NbTa<sub>2</sub>Te<sub>6</sub> (space group Cm, monoclinic), (100) plane strained biaxially by +1.5% by PBE+D3(BJ) → density of states within about 0.2 eV of the Fermi level 0.390 states/eV per atom, energy relative to the unstrained cell 2.618 meV/atom, mean in-plane stress, positive in tension 1.096 GPa
GaLa<sub>2</sub>O<sub>6</sub>Ti (space group P4/mmm, tetragonal) by LDA → density of states within about 0.2 eV of the Fermi level 0.414 states/eV per atom
NiFe (space group Pm-3m) by PBEsol → density of states within about 0.2 eV of the Fermi level 1.597 states/eV per atom, mean Fermi velocity 2.603 10⁵ m/s, spin polarisation near the Fermi level -79.15 %, largest spin moment on one atom 2.725 μB, energy relative to the P-6m2 structure 92.66 meV/atom; vs experiment: Fe0.5Ni0.5 (alloy, Fm-3m): ordered moment 2.6 μB (for Fe, neutron diffraction and magnetometry)
TiAl3-type Ga<sub>3</sub>Ta by LAK → density of states within about 0.2 eV of the Fermi level 0.146 states/eV per atom